When the isolated neutral Be–Sr diatomic system (lowest state found, E(AB) − E(A) − E(B)) is calculated with scalar-relativistic r2SCAN (remark: not checked against measurements), the energy relative to the separated atoms at R = 0.1 Å is 10495.7 eV, the energy relative to the separated atoms at R = 0.125 Å is 7256.1 eV, the energy relative to the separated atoms at R = 0.15 Å is 5243.4 eV, the energy relative to the separated atoms at R = 0.2 Å is 3027.7 eV, the energy relative to the separated atoms at R = 0.25 Å is 1946.9 eV and the energy relative to the separated atoms at R = 0.3 Å is 1346.9 eV.
When O on As's site in zinc-blende GaAs in F-43m (in its lowest form at each charge) is calculated with DFT-r2SCAN, the P_min (q = +1, EF at VBM), lowest principal value of the elastic dipole tensor Pij (P > 0 for expansion) is -9.5 eV, the P2 (principal elastic dipole components ordered P1 ≤ P2 ≤ P3, positive = expansive), q = +1, EF = E_VBM is -9.5 eV and the largest elastic dipole eigenvalue at charge +1, Fermi energy at the valence-band maximum (positive if the lattice expands) is 1.0 eV.
When the rutile polymorph of TiO2 ((110) film strained 50% of the way to the lattice of SnO2, space group Ima2, the ideal rutile cell's axes a ≤ b) is calculated with DFT (LDA) (remark: not checked against measurements; the cell is polar, so this may be a frozen ferroelectric's response; its symmetry isn't settled; undoped rutile TiO2 comes out much too soft), the ionic dipole moment per unit volume from formal charges is 33.1 μC/cm2.
When an O atom (in CO; bonded to C) of reacted COS (split into CO (on Rh) and S (on Rh)) on bare Rh(111) (coverage 1.01 per nm²) is calculated with r2SCAN+rVV10 (remark: other products may be lower), the d(O–C) is 1.18 Å and the Δz above the uppermost heavy atom of the adsorbate-free surface is 2.6 Å.
We ran HSE06 on r2SCAN geometries on an O atom (bonded to 2 In and 2 Zn at 1.99 to 2.24 Å) in reduced-density amorphous InGaZnO4 (ρ = 4.75 g cm⁻³) (undefected host, quenched structure no. 7) (remark: such values missed their lab check; a learned potential made the glass; the sign means little, as η is near 1) and found that its ¹⁷O quadrupolar coupling constant C_Q is -1.60 MHz.
When the gas-phase reaction NCl2 → NCl + Cl is calculated with a collision-limit estimate on r2SCAN-D4//PBE0-D3(BJ) (remark: not checked against measurements), the log10 of the upper limit to the high-pressure-limit rate constant (s⁻¹) at 200 °C is -5.5, the log10 of the upper limit to the high-pressure-limit rate constant (s⁻¹) at 300 °C is -1.8 and the log10 of the upper limit to the high-pressure-limit rate constant (s⁻¹) at 400 °C is 0.9.
When the reaction SiH3Cl* → SiH2Cl* + H* on Si-terminated C54-TiSi2(111) precovered with 17.6 Ti per nm² (1.36 nm² cell) is calculated with r2SCAN+rVV10//rev-vdW-DF2 (remark: the same calculation in rev-vdW-DF2 missed its lab check on clean surfaces' barriers; the program warned about an electronic state; an adsorbed state may be short-lived; the path may rise further; only an estimate, as no saddle converged; a reactant or product has no intact minimum; further bonds break past the saddle), the reverse barrier height, Eb,rev, from products at infinite separation on the surface is 3.20 eV.
When the decomposition of surface-bound SiClN(CH3)2 to surface-bound N(CH3)2 and SiCl on silicon-terminated Mo3Si(110) is calculated with r2SCAN+rVV10//rev-vdW-DF2 (remark: not checked against measurements), the reaction energy with each species adsorbed separately is 0.33 eV.
When the gas-phase reaction MoF5 + SiH4 → MoHF4 + SiH3F is calculated with ωB97M(2)//PBE0-D3(BJ) (remark: not checked against measurements), the ΔH^‡ at 298 K for one step, referenced to isolated reactants is 48.3 kJ mol⁻¹.
We ran r2SCAN on HSE06 geometries on the O_i defect in alpha-quartz SiO2 (charge +1, spin 1/2, about C1 symmetry, nucleus: O with 1 O at 1.31 Å and 1 Si at 1.78 Å, with the most spin) and found that its CQ(¹⁷O) is -13.9 MHz and its spin-up minus spin-down electron count in the atom's Voronoi cell is 0.455 electrons.
When the perfect screw dislocation in ZnTe in F-43m (Burgers vector 1/2⟨110⟩, line along ⟨110⟩, core structure: shuffle set, in the middle of a six-membered ring, dipole array with cores 21 Å apart) is calculated with DFT-r2SCAN (remark: not checked against measurements), the shortest Zn-Te bond length at the dislocation core is 2.57 Å and the longest Zn–Te bond length in the core is 2.93 Å.
When a freestanding HfO2 membrane with (-111) faces and 6 cation layers, derived from the monoclinic P21/c polymorph (bare, doped with 1 N for O and 1 F for O per 44 Å² cell, dopants in the middle layers) is calculated with r2SCAN+rVV10 (remark: not checked against measurements), the shortest F–N distance is 3.97 Å and the bond-vector change averaged over bonds far from the dopants is 0.02 Å.
We ran ωB97M-V//ωB97X-D3(BJ) on the gas-phase dissociation Te(OH)(OEt)⁺ → Te(OH)⁺ + OEt (remark: not checked against measurements; a structure keeps a stray imaginary mode) and found that its dissociation energy (T = 0 K) is 2.87 eV.
When the Mn_Si defect in NiSi in Pnma, no. 62 is calculated with DFT-PBEsol, the local magnetic moment of the Mn defect atom, positive when parallel to the cell's total moment is 3.58 μ_B.
When the reaction Ta-O + H2O → Ta-OH + H-O of one molecule with one Ta-O bond in a-Ta2O5 (arithmetic mean across 3 typical bonds) is calculated with r2SCAN on r2SCAN+rVV10 geometries (remark: barely checked against measurements; a learned potential made the glass; probably about 0.2 eV too low, to judge by coupled cluster on molecules; the search is unsure in glasses with a metal; at some sites the attacked bond doesn't fully break; at some sites a higher saddle may lie on the way), the TS energy (relative to the isolated molecule and bare glass) is 1.28 eV.
We ran PBE0-D3(BJ) on r2SCAN+rVV10 geometries on the reaction Si-CH3 + H2 → Si-H + CH4 of one molecule with one Si-CH3 bond in OSG (SiCOH) with two methyl groups per three Si atoms (modeled as Si27C18O45H54) (attack on Si bonded to 3 O and 1 C, cleaving one typical 1.84 Å bond to C that carries 3 H and 1 Si, at 110°, 110° and 111° to that bond) (remark: barely checked against measurements; the glass is a bond-switching model; other bonds change too; probably about 0.2 eV too low, to judge by coupled cluster on molecules) and found that its TS energy (relative to the isolated molecule and bare glass) is 2.97 eV and its E_act with respect to the molecule's most favorable state next to the bond is 3.12 eV.
We ran CCSD(T)//ωB97X-D3(BJ) on the gas-phase ion-pair formation e⁻ + SiHMe(OEt)2 → SiH(OEt)2⁺ + CH3⁻ + e⁻ (remark: not checked against measurements) and found that its 0 K thermochemical threshold energy is 10.15 eV.
We ran DFT-HSE06 on free-standing GaSe monolayer with an Ga adatom (remark: not checked against measurements) and found that its ΔHf (neutral, Δμ_Ga = 0, bulk Ga reference) is 2.06 eV, its ΔEf, neutral charge state, Ga-rich conditions is 2.06 eV and its ΔEf, neutral charge state, Se-rich conditions is 3.48 eV.
We ran DFT-PBEsol on Co ad-cluster of 5 atoms on Ti(0001) (no reaction with the surface) (remark: the same calculation in r2SCAN+rVV10 missed its lab check; includes a change of the slab's own moment; a larger cell may hold a lower, longer shape; the program warned about an electronic state; the slab's magnetism may be an artefact; its magnetic state differs between methods) and found that its energy of the heaped or upright form less the flat-lying form is 2.46 eV.
We ran DFT-r2SCAN on LaGeI in P-3m1, no. 164 (DFT-r2SCAN optimised crystal structure) (remark: without dispersion, so weakly bound layers or chains may lie too far apart) and found that its Sharvin conductance per unit area through the (0001) plane is 0.0239 ×10¹⁵ S/m², its Sharvin conductance per unit area through the (10-10) plane is 0.243 ×10¹⁵ S/m², its Sharvin conductance per unit area through the (11-20) plane is 0.253 ×10¹⁵ S/m² and its Sharvin conductance per unit area through the (10-11) plane is 0.231 ×10¹⁵ S/m².
When MoOBr4 adsorbed on Mo(321) is calculated with rev-vdW-DF2 (remark: this method missed its lab check; some starts fell apart, so it may be short-lived), the binding energy to the surface (negative if bound) is -6.60 eV and the formation energy referenced to solid Mo and gas-phase HBr, H2O and H2 is -7.64 eV.
We ran DFT-r2SCAN on an O atom (neighbours In at 2.15 Å (which has 5 O), In at 2.16 Å (6 O), In at 2.31 Å (6 O), In at 2.37 Å (5 O); 2.53 Å from the defect) at interstitial H (charge -1; as H on metal; nearest metals In at 1.9 Å, In at 2.0 Å, In at 2.9 Å, In at 3.0 Å and In at 3.2 Å) in amorphous In2O3 (remark: such values missed their lab check; a learned potential made the glass; usually not the lowest form at this charge) and found that its ¹⁷O quadrupolar coupling constant C_Q is 3.13 MHz and its electric-field-gradient (EFG) asymmetry η is 0.26.
We ran CCSD(T)//ωB97X-D3(BJ) on the gas-phase ion-pair formation e⁻ + TaMe5 → TaMe4⁺ + CH3⁻ + e⁻ (remark: not checked against measurements) and found that its 0 K thermochemical threshold energy is 8.10 eV.
We ran LC-ωPBE-D3(BJ)/SMD//B3LYP-D4 on Si cluster model Si(SiH3)(OH)2-H undergoing Si-H oxidation by H2O2 in water (3 extra explicit H2O, [etchant] = 1 M, multistep oxidation pathway) (remark: this method missed its lab check) and found that its G_rel of the reactant complex (RC) at 25 °C, with the infinitely separated reactants set to zero is 23.8 kJ mol⁻¹, its G(adduct intermediate) − G(separated reactants) at 25 °C is 81.0 kJ mol⁻¹, its relative Gibbs energy of TS2 at 25 °C (forming H-O, breaking Si-H and O-O, transferring H, separated reactants = 0) is 140.8 kJ mol⁻¹ and its G_rel of the product complex (25 °C, reference: infinitely separated reactants) is -434.7 kJ mol⁻¹.